[transition-state theory on HSE06-D3(BJ)//r²SCAN+rVV10] amorphous Si3N4 with surface densities of 4.3 NH2 and 4.3 NH per nm², reaction NH2* + Si(nBu)(OH)3 → C4H11O3Si* + NH3 (Si(nBu)(OH)3 = butyltrihydroxysilane), 1.16 nm² cell, gas at 10 Pa (remark: r2SCAN+rVV10 missed its lab check on sticking probabilities; its edge-sharing tetrahedra may be unusually reactive; one patch of a glass that a learned potential made; the slab has a lower form; with estimated vibrations): Arrhenius activation energy of the reaction from the adsorbed state at 250 °C = 1.20 eV, log10 of the first-order rate constant for reaction of the adsorbed species, in s⁻¹, at 250 °C = 0.8, log10 of the rate constant of the reverse reaction in s⁻¹ at 250 °C = -1.4, log10 γ (γ = reaction probability per collision) at 250 °C = -5.6